Crystal & Symmetry & System & Method & Remark & E$_{form}$ [eV] \\
\hline
Y2IrNiAl & Imm2 & neutral Ni vacancy, 30-atom cell, from the pure elements & BEEF-vdW & doubtful: it includes the strain energy of another functional's geometry & 1.7 \\